Computed values

Na2H2Cl3F [Pm] by DFT-r2SCAN -> energy relative to the composition-weighted average of NaHF2 and NaHCl2 in their Pnnm forms 24.50 meV/atom